Calculated properties

compound; space group; system; functional; remark; result
SiF3-SiF3 as a silicon cluster model, Si-Si bond oxidized by H2O2(aq); -; with 3 extra water molecules treated explicitly, 1 mol L⁻¹ etchant, oxidation via a multistep mechanism; ωB97M-V/SMD//B3LYP-D4; "this method missed its lab check; no saddle was found, so a constrained structure stands in for it"; G(TS6, Si-O breaking) − G(separated reactants) at 25 °C -0.2 kJ/mol
Ga7AlAs8; F-43m; Zn on Al's site, an ordered alloy; DFT-HSE06; not checked against measurements; "maximum stable charge state, q_max 0.00 e; minimum stable charge q_min -1 e"
GaN/SiO2 heterostructure formed on the polar surfaces of GaN; -; "O atom (bonded to 2 Si at 1.60 to 1.64 Å with an angle of 157°; 2.2 Å from the defect's centre; 3.1 Å into the amorphous SiO2 from the interface at the Ga face (0001) of GaN) at an O vacancy (charge 0; 2.5 Å into the amorphous SiO2 from the interface at the Ga face (0001) of GaN) in a stack"; PBEsol ΔSCF on HSE06 geometries; "atoms' shifts narrowly missed their lab check; one small model of the interface"; "ΔEB(O 1s) relative to the same atom in the defect-free system -0.14 eV; O 1s binding-energy shift excluding final-state screening, vs. the same atom with no defect 0.06 eV; final-state component of the O 1s CLS vs. the same atom in the defect-free cell -0.20 eV"
bare (10-10) face of AlN; -; "Cl atom (in Cl3Si; bonded to Si, and to Al of the surface; Cl-Si 2.24 Å, Cl-surface Al 2.34 Å) of the adsorbed product of the step Si2Cl6 → SiCl3* + SiCl3* (SiCl3 = trichlorosilyl), adsorption density 1.08 nm⁻²"; r2SCAN on r2SCAN+rVV10 geometries; the product may have lower forms; "ground-state QTAIM charge of Cl -0.79 e; final-state partial charge on Cl from Bader analysis, including the charge of the core hole -0.07 e; increase in the adsorbate's Bader electron population with the core hole (an overestimate of the charge transfer) 0.18"
free-standing pentagonal PdSe2 ML with Fe on one Pd site; -; -; rev-vdW-DF2; -; charge state with the lowest formation energy at midgap EF 0.00 e
amorphous In-Ga-Zn-O (In:Ga:Zn = 1:1:2); -; O atom (bonded to 1 In, 1 Ga and 2 Zn at 1.87 to 2.31 Å), pristine, quenched model 8; DFT-r2SCAN; "such values missed their lab check; a learned potential made the glass"; "¹⁷O quadrupole coupling constant (C_Q) 3.53 MHz; asymmetry parameter of the nuclear quadrupole interaction 0.16"
reaction TiCl4(g) + 2 Si3H8(g) → TiSi2(s) + 2 SiCl2(g) + 4 H2(g) + 2 SiH4(g); -; -; CCSD(T) with measured sublimation enthalpies and rev-vdW-DF2's formation energy of the solid; -; enthalpy of reaction at 298 K 1.40 eV
low-cristobalite SiO2 (101) facet terminated by single silanols at 4.9/nm²; -; "O atom (in C8H24N4O3Ta; bonded to C, O and Ta) of the adsorbed product of the step O-Ta(NMe2)4* + O3 → O-Ta(NMe2)3(NMeCH2-OOOH)* (earlier: Ta(NMe2)5 binds at O-H and loses NMe2 as HNMe2), adsorption density 0.61 nm⁻²"; r2SCAN ΔSCF on r2SCAN+rVV10 geometries; "its lab check passed, but had no case like this; the product may have lower forms; less sure, as electrons probably drifted into a level that the hole pulls down"; "O 1s BE (vs. E_vac of the adsorbate-free surface, one-point calibration to experiment) 538.78 eV; O 1s core-level shift with respect to the substrate line 0.80 eV; final-state component of the O 1s CLS (referenced to the substrate line) -1.12 eV"
Al2O3 film on the As-terminated In0.5Ga0.5As(001) substrate; -; "As atom (bonded to 1 H at 1.50 Å, 1 Al at 2.45 Å, 1 Ga at 2.52 Å and 1 In at 2.65 Å; bonded to the added H; 1.4 Å into the In0.5Ga0.5As from the interface) at a regular As-As bond with added 2 H (charge 0; 1.2 Å into the In0.5Ga0.5As from the interface) in a stack"; DFT-HSE06; "one small model of the interface; the alloy is an ordered stand-in; atoms move off their sites"; As IAO charge (ground state) -0.14 e
gaseous SiCl3(OPh); -; name: trichloro(phenoxy)silane; binary-encounter-Bethe (BEB) theory on G0W0 levels//ωB97X-D3(BJ); not checked against measurements; electron energy E_max at peak ionization cross section 73 eV
V2AlC; P63/mmc; Rh migration by the interstitial mechanism; DFT-r2SCAN; -; "transition-state rhodium magnetic moment 0 Bohr magnetons; transition-state relaxation volume 17.2 Å^3; d_min(Rh-Al) at the TS 2.19 Å; d_min(Rh-V) at the TS 2.42 Å"
reaction AlH3(N(CH3)3)* → AlH2(N(CH3)3)* + H* on Al/Sc-terminated Al3Sc(111) precovered with 5.2 I per nm²; -; periodic surface cell of 1.16 square nanometres; harmonic transition-state theory on r2SCAN+rVV10//rev-vdW-DF2; "the same calculation in rev-vdW-DF2 missed its lab check on clean surfaces' barriers; may be too fast, as any rise to the separated fragments isn't counted"; log₁₀ of the reaction probability per gas-surface collision at 300 °C, without blocking by the layer 0.0
amorphous SiOₓ (x = 1.75) containing one interstitial Co atom; -; q = +1 e, averaged over the simulation cells; DD-PBE0 on r2SCAN geometries; "not checked against measurements; the glass is a bond-switching model"; overall barrier to travel 10 Å from the most stable position 0.80 eV
hydroxylated monoclinic ZrO2(-111) with 4.5 bridging OH/nm²; -; "reaction O-Zr(C5H5)(NMe2)2* + O3 → O-Zr(C5H5)(NMe2)(NMeCH2-OOOH)* (oxidant's insertion; following O-H* + ZrCp(NMe2)3 → O-Zr(C5H5)(NMe2)2* + HNMe2; the grafted Zr is bonded to two O of the surface), 1.33 nm² simulation cell"; r2SCAN+rVV10; "not checked against measurements; a barrierless path may exist; a lower path may exist; a spin crossing wasn't calculated; one determinant describes ozone poorly; other bonds change too"; "ETS relative to separated reactants -0.38 eV; reverse barrier height with respect to an intermediate 2.46 eV"
clean (10-10) facet of GaN; -; ordered monolayer of the sulfonic acid C18H38O3S (R-SO3H → RSO3* + H*, R = octadecyl, H* on a surface anion), molecules packed at 2.43 per nm², 2 to a cell; rev-vdW-DF2; -; "number of gauche defects in the tails 0 per cell; number of adsorbate–surface bonds averaged over the molecules 2 per molecule; mean bonding distance between oxygen in the molecule and gallium in the surface 1.99 Å"
hexagonal titanium diboride (TiB2); P6/mmm, no. 191; F_i migration, highest-D direction, (001) in-plane; RPBE + harmonic transition-state theory on rescaled r2SCAN geometries and vibrations; "not checked against measurements; most of the impurity would be trapped at vacancies, so a measured diffusivity would be lower"; "base-10 logarithm of the diffusivity D (m²/s) at 100 °C -21.2; base-10 logarithm of the diffusivity D (m²/s) at 400 °C -14.6; base-10 logarithm of the diffusivity D (m²/s) at 800 °C -11.5; diffusion activation energy Q (from the slope of the Arrhenius plot at 400 °C) 1.10 eV; log₁₀[D₀/(m² s⁻¹)] at 400 °C -6.3"
a-GaZnO (Ga:Zn = 1:1); -; "O atom (bonded to 2 Ga and 1 Zn; 2.80 Å from the defect) at interstitial H (charge -1; as H on metal; nearest metals Zn at 1.6 Å, Zn at 1.6 Å, Ga at 2.7 Å, Ga at 3.0 Å and Ga at 3.4 Å)"; HSE06 on r2SCAN geometries; "such values missed their lab check; a learned potential made the glass; usually not the lowest form at this charge; includes a lasting rearrangement of the glass"; ¹⁷O quadrupole coupling constant (C_Q) 6.33 MHz
B1 magnesium oxide; -; (Sc_Mg + V_O) complex, charge 0, spin 1/2, about C2v symmetry, nucleus: Sc with 5 O at 2.13 to 2.25 Å, part of the defect and with the most spin; DFT-HSE06; "transition-metal guests' couplings missed their lab check; the orbital term is left out, and may be large"; "isotropic ⁴⁵Sc hyperfine coupling constant A_iso -52.8 MHz; (A∥ − a_iso)/2 for the ⁴⁵Sc nucleus -34.5 MHz"
Si–O bond cleavage in Si(OSiH3)F2-OSiH3 (a cluster model of SiO2) by F⁻ in aqueous solution; -; plus 4 explicit H2O, etchant conc. 1 M, proceeding associatively; LC-ωPBE-D3(BJ)/SMD//B3LYP-D4; this method missed its lab check; "ΔG(INT3, adduct) vs. separated reactants at 25 °C 30.2 kJ/mol; Gibbs free energy of the product complex relative to the separated reactants at 25 °C 3.9 kJ/mol"
a-InGaO (In:Ga = 1:5); -; "Ga atom (bonded to 5 O; 3.87 Å from the defect) at interstitial H (charge -1; as a hydroxyl; nearest metals Ga at 2.4 Å, Ga at 2.7 Å, In at 2.7 Å, Ga at 2.8 Å and In at 3.2 Å)"; DFT-r2SCAN; "not checked against measurements; a learned potential made the glass; it may ionize in a larger cell; metals trap two of the electrons, and in HSE06 such forms are almost never as stable as charge +1; without the cell's charged background, about 0.2 eV higher per unit of positive charge; with the core hole its sign may differ"; "Ga 1s binding energy shift in the initial-state approximation, relative to the Ga mean in the pristine film -0.41 eV; initial-state gallium 1s core-electron binding energy minus that of the same atom without the defect -0.09 eV"
gaseous Be(OH)2; -; name: dihydroxoberyllium; G0W0@ωB97X-D3(BJ)//ωB97X-D3(BJ); -; ionization energy of occupied level 1, counted from the highest, degenerate levels grouped 12.2 eV
rutile germanium dioxide; -; Mo_i center, under the most favourable growth conditions for the dopant, Δμ_Mo = -0.89 eV relative to the elemental phase; r2SCAN with HSE06 band edges; "a lower state may be missing; not checked against measurements"; defect formation energy at the valence band maximum (q = +2) 0.75 eV
substitutional Rh at a site 1.9 Å below the Pd(100) surface; -; -; RPBE on rescaled rev-vdW-DF2 geometries; the same calculation in rev-vdW-DF2 missed its lab check on pure metals; "substitutional energy of Rh at the Pd site (μ_Rh and μ_Pd from the pure solids) 0.27 eV; segregation energy ΔE_seg referenced to a like site 3.9 Å beneath the surface (negative values favour this site) 0.01 eV"
gas-phase formation of WH2Cl3 and SiH3Cl from WHCl4 and SiH4 via ligand exchange; -; -; transition-state theory with Eckart tunneling on ωB97M-V//ωB97X-D3(BJ) (ωB97X-V for some structures); "not checked against measurements; strong spin-orbit coupling is left out"; "log10 of the high-pressure-limit rate constant (cm³ molecule⁻¹ s⁻¹) at 100 °C -19.9; log10 of the high-pressure-limit rate constant (cm³ molecule⁻¹ s⁻¹) at 200 °C -18.6; log10 of the high-pressure-limit rate constant (cm³ molecule⁻¹ s⁻¹) at 300 °C -17.7; log10 of the high-pressure-limit rate constant (cm³ molecule⁻¹ s⁻¹) at 400 °C -17.0"